{"compound": "WH2Cl3 + H2 → WH3Cl2 + HCl (gas-phase protonolysis)", "method": "r²SCAN-D4//ωB97X-D3(BJ)", "remark": "the same calculation in ωB97M-V missed its lab check on transition metals' reaction enthalpies; a structure keeps a stray imaginary mode; strong spin-orbit coupling is left out", "reaction enthalpy ΔH_r (298 K) [kJ mol⁻¹]": 103.6}
{"compound": "gas-phase ligand exchange Cu(hfac)(cod) + BH3 → CuH(cod) + BH2OC(CF3)(CHC(CF3)(O))", "system": "cod: 1,5-cyclooctadiene, hfac: hexafluoroacetylacetonate", "method": "PW6B95-D3(BJ)//ωB97X-D3(BJ)", "remark": "not checked against measurements", "reaction enthalpy ΔH_r (298 K) [kJ mol⁻¹]": 24.4}
{"compound": "TaI5 + HN(CH3)2 → Ta(N(CH3)2)I4 + HI (protonolysis, gas phase)", "method": "PW6B95-D3(BJ)//ωB97X-D3(BJ)", "remark": "the same calculation in ωB97M-V missed its lab check on transition metals' reaction enthalpies", "reaction enthalpy ΔH_r (298 K) [kJ mol⁻¹]": -3.6}
{"compound": "gas-phase ligand-exchange reaction YCl3 + AlH(CH3)2 → YHCl2 + Al(CH3)2Cl", "method": "CCSD(T)//ωB97X-D3(BJ)", "remark": "not checked against measurements", "reaction enthalpy ΔH_r (298 K) [kJ mol⁻¹]": 61.2}